First-principles data

## spinel CdY₂Se₄, +0.75% shear strain between [110] and [001]
r2SCAN results
hole conductivity effective mass (directional harmonic mean): 0.435 mₑ
E_strain: 0.130 meV per atom
shear stress τ: 0.192 GPa

## InBN2 [P-4m2]
PW91 results
hole conductivity effective mass (directional harmonic mean): 0.273 mₑ

## gray Se
r2SCAN results
hole conductivity effective mass (directional harmonic mean): 0.493 mₑ
measured: hole mass 1.4 m_e (trigonal, density-of-states)

## Al₂SnWO₈ [Cm], +1.12% shear strain between [100] and [010]
PBE results
remark: doubtful
hole conductivity effective mass (directional harmonic mean): 5.518 mₑ

## Sc2AlN3 [C2/m]
PBEsol results
hole conductivity effective mass (directional harmonic mean): 0.391 mₑ

## Al₄N₃F₃ [C2], +2% biaxial strain in the (001) plane, other dimensions held
PBE results
hole conductivity effective mass (directional harmonic mean): 2.141 mₑ
average in-plane normal stress (+ tensile, − compressive): 6.095 GPa

## HfZrS₂Se₂ [P3m1], +2.4% biaxial strain in the (0001) plane, other dimensions held
PBE+D3(BJ) results
hole conductivity effective mass (directional harmonic mean): 0.606 mₑ
E_strain: 11.42 meV per atom
average in-plane normal stress (+ tensile, − compressive): 3.317 GPa

## Bi₃InS₃Se₃ [R3m], +1% biaxial strain in the (001) plane
LDA results
hole conductivity effective mass (directional harmonic mean): 0.672 mₑ

## tetragonal ZrO₂, -2.4% biaxial strain in the (110) plane
PBE results
remark: doubtful
hole conductivity effective mass (directional harmonic mean): 1.422 mₑ

## SrCaSn₂O₆ [P4/mmm]
mBJ results
remark: doubtful
hole conductivity effective mass (directional harmonic mean): 1.197 mₑ

## Sn₃SO₆, ultrathin sheet
PBEsol results
hole conductivity effective mass (directional harmonic mean): 1.033 mₑ

## w-BN, +3% uniaxial strain along [0001]
r2SCAN results
hole conductivity effective mass (directional harmonic mean): 0.662 mₑ
E_strain: 16.14 meV per atom
applied uniaxial stress (σ > 0 for tension): 28.03 GPa

## MgCdZn₄O₆ [Cm], -1.6% uniaxial strain along [010]
PBE results
hole conductivity effective mass (directional harmonic mean): 0.491 mₑ
E_strain: 1.135 meV per atom
applied uniaxial stress (σ > 0 for tension): -1.751 GPa

## Ba₂TiSnO₆ [P4/mmm]
PBEsol results
hole conductivity effective mass (directional harmonic mean): 1.043 mₑ

## Cd₄SSeTe₂ [Pm], at 0.5 GPa
PW91 results
remark: doubtful
hole conductivity effective mass (directional harmonic mean): 0.456 mₑ

## SnGeBi₄Te₈, ultrathin sheet, -1% uniaxial strain in its plane, at right angles to a shortest lattice vector
PBEsol results
remark: doubtful: the gap is so narrow that the bands may be inverted
hole conductivity effective mass (directional harmonic mean): 0.337 mₑ